DFT results

| formula | system | functional | remark | result |
|---|---|---|---|---|
| dissociation of [Fe(C$_5$H$_7$O$_2$)(H$_2$O)$_4$]⁺ into [Fe(C$_5$H$_7$O$_2$)(OH)(H$_2$O)$_2$], H$_2$O and H⁺ in water | ligand, in any protonation state: acetylacetonate | PBE0-D3(BJ)/SMD//B3LYP-D4 with no outer waters and a literature proton hydration energy | the same calculation in ωB97M-V/SMD missed its lab check; the method's mean absolute error on like measurements is 4.1 log units | −log₁₀ K$_a$ (T = 25 °C) 11.7 |
| the aqueous equilibrium [Ru(C2O4)(H2O)4] ⇌ [Ru(C2O4)(OH)(H2O)3]⁻ + H⁺ | ligand, in any protonation state: oxalate | ωB97M-V/SMD//B3LYP-D4 with 12 explicit outer waters | this method missed its lab check; the method's mean absolute error on like measurements is 1.6 log units | −log₁₀ K$_a$ (T = 25 °C) 9.4; standard free energy of reaction (ΔG°_r, 25 °C) 53.9 kJ mol⁻¹ |